Calculated properties

[r²SCAN] CuB2GeO6 [#148], in the unit cell of CdB2GeO6: DOS near EF (about ±0.2 eV) = 0.488 states/eV per atom, spin polarization ratio near the Fermi energy = -100 %, maximum local spin moment = 0.676 Bohr magnetons
[HSE] Sc2SbS [R-3m]: DOS near EF (about ±0.2 eV) = 0.368 states/eV per atom, Fermi velocity averaged over the Fermi surface = 5.854 10⁵ m/s
[r²SCAN] Au4Zn4Ge [I4/mmm]: DOS near EF (about ±0.2 eV) = 0.271 states/eV per atom, elastic stiffness constant C11 = 122.2 GPa, elastic stiffness constant C12 = 130.3 GPa, elastic stiffness constant C13 = 104.0 GPa, elastic stiffness constant C33 = 131.8 GPa, elastic stiffness constant C44 = -0.72 GPa
[MS-PBEl] Ta7Ti [#123], under uniaxial strain of +1% in the [001] direction: DOS near EF (about ±0.2 eV) = 1.545 states/eV per atom